First-principles data

Li<sub>2</sub>TaN<sub>2</sub>F [Pmmn, no. 59] by r2SCAN + spin-orbit coupling -> spin splitting ΔE<sub>VB</sub> 0.00 meV, spin-splitting coefficient α<sub>VB</sub> 0.00 eV Å, CB spin splitting 0.00 meV, coefficient α of the linear-in-k spin splitting in the conduction band 0.00 eV Å
TiCuZn [P4/nmm, no. 129] by r²SCAN -> imaginary part of the dielectric constant due to interband transitions at 3 eV 11, imaginary part of the dielectric constant due to interband transitions at 5 eV 7.7
SrCa<sub>2</sub>Pd [Pnma, no. 62] by r²SCAN -> lightness in the CIE L*a*b* color space 83, color coordinate a* -2, CIELAB b* 16, chroma in the CIE L*a*b* colour space 16
PtGeSi [P2<sub>1</sub>/c, no. 14] by r²SCAN -> lightness in the CIE L*a*b* color space 72, color coordinate a* 4, CIELAB b* 2, chroma in the CIE L*a*b* colour space 5
Fr₂EuP₂O₇ [No. 15] by r²SCAN -> density of states effective mass for electrons 0.26 m₀, 300 K effective density of conduction-band states N<sub>C</sub> 3.3e+18 cm^-3, energy distance to the next-lowest conduction band with the same spin orientation 0.94 eV, energy of the opposite-spin conduction band minimum above the CBM 0.16 eV, m<sub>dh</sub>* 33 m₀, valence band effective density of states N<sub>v</sub> at room temperature 4.7e+21 cm^-3
C6H8N4O2 [P21/c] by r2SCAN+rVV10 -> hole effective mass at 3° from the a* axis 1.3 m₀, effective mass of holes in the b direction 3.5 m₀, effective mass of holes at 3° to the c-axis 4.2 m₀
Ti<sub>3</sub>P [P4<sub>2</sub>/n, no. 86] by r²SCAN (remark: metallic, and in good metals electrons carry most of the heat) -> bulk-to-shear modulus ratio 1.72, longitudinal sound velocity 7.51 km s⁻¹, transverse sound velocity 4.30 km s⁻¹, average sound velocity 4.78 km s⁻¹, Debye temperature 572 K, κ<sub>ph</sub>,min 1.5 W m⁻¹ K⁻¹
Sc3Zr3RuTe2 [P-62m] by r²SCAN -> density 6.41 g/cm3